AgNiPd₆ (P4/mmm) | PBEsol | lattice parameter along the a axis: 3.858 Å | lattice parameter c: 7.703 Å